DFT results

crystal  space group  system  method  result
CdAu2SiSeTe3  P1, triclinic  -  DFT (PBEsol)  cell volume per atom 29.0 A^3/atom
RbLiTiF6  P312  -  HSE06 hybrid DFT  ΔEf -3.42 eV per atom
intermetallic TiPt3Al5  Imm2, orthorhombic  +3% uniaxial strain along [100], other dimensions held  DFT (PBEsol)  density of states within about 0.2 eV of the Fermi energy 0.586 states/eV per atom; strain energy Es 9.982 meV per atom; uniaxial normal stress (compression negative) 6.247 GPa
AgLiIn2Te4 (silver lithium indium telluride)  P1, triclinic  -  HSE06 hybrid DFT  theoretical electronic band gap 0.59 eV
intermetallic Ag2Cu5  I4/mmm, tetragonal  started as I4/mmm  SevenNet-l3i5 (machine-learned potential)  bulk elastic modulus 117 GPa
BiNi2GaO6 (bismuth nickel gallium oxide)  R3, rhombohedral  -2.4% biaxial strain in the (11-20) plane  HSE06 hybrid DFT  cell volume per atom 10.3 A^3/atom
Sc2CoAs (scandium cobalt arsenide)  Amm2, orthorhombic  -1.2% biaxial strain in the (010) plane  DFT (PBEsol)  cell volume per atom 16.7 A^3/atom
Ni5Ge  C2/m  on the lattice of Pd5Ge  r2SCAN meta-GGA  density of states within about 0.4 eV of the Fermi energy 1.002 states/eV per atom; spin polarisation of the electronic states near the Fermi level -56.10 %; highest spin moment of any atom 0.801 Bohr magnetons